Simulation summary

formula  space group  system  method  remark  Bader charge of one As atom 1.1 Å from the defect center [e]  ⟨q_Bader⟩ over 2 As atoms at 2.9 Å from the defect centre [e]  net Bader charge of one arsenic atom located 3.1 Å from the center of the defect, for the lower-valued of 2 kinds of site there [e]  net Bader charge of one arsenic atom located 3.1 Å from the center of the defect, for the higher-valued of 2 kinds of site there [e]  ⟨q_Bader⟩ over 3 Ga atoms at 3.3 Å from the defect centre [e]  Bader charge of one Ga atom 3.4 Å from the defect center [e]
zinc-blende GaAs  F-43m  B on Ga's site next to Cu on Ga's site, charge 0  r2SCAN  the ground state's spin is unsure  -0.44  -0.53  -0.60  -0.53  0.65  0.65